1. amorphous In-Ga-Zn oxide (In:Ga:Zn = 4:2:3), O atom (neighbours In at 2.05 Å (which has 5 O), In at 2.10 Å (5 O), In at 2.11 Å (6 O)), defect-free, quenched sample 2, 1 eV broadening, energy scale calibrated to ZnO's measured peak: r²SCAN with a full core hole (remark: such values missed their lab check; a learned potential made the glass) rising-edge energy at 0.25 Mb in the O K-edge absorption spectrum 531.47 eV, O K-edge XAS intensity-weighted average energy (IWAE, 528–548 eV) 538.29 eV, O K-edge XAS peak position (1st of 2 peaks) 532.9 eV, O K-edge XAS peak position (peak 2 of 2) 536.9 eV
2. non-crystalline InGaZnO₄, O atom (neighbours Ga at 1.90 Å (which has 4 O), In at 2.18 Å (5 O), In at 2.23 Å (6 O), In at 2.56 Å (6 O)), defect-free quenched configuration #5, spectral broadening 1 eV, measured ZnO peak used as the energy calibration standard: r²SCAN with a full core hole (remark: such values missed their lab check; a learned potential made the glass) rising-edge energy at 0.25 Mb in the O K-edge absorption spectrum 532.01 eV, O K-edge XAS intensity-weighted average energy (IWAE, 528–548 eV) 538.19 eV, O K-edge XAS peak position (1st of 2 peaks) 533.3 eV, O K-edge XAS peak position (peak 2 of 2) 538.7 eV